{"compound": "(100) AlSiP₃ surface", "space_group": "Pnma", "system": "5.9 Å film", "method": "HSEsol", "remark": "doubtful: the cells may differ in a second way, such as a distortion that only some of them made, so their differences needn't come from the stated change", "electron affinity (EA) [eV]": 3.91}
{"compound": "Lu4Al3GaC4", "space_group": "Cm", "method": "PET-MAD-S 1.6 (machine-learned potential)", "bulk modulus [GPa]": 105}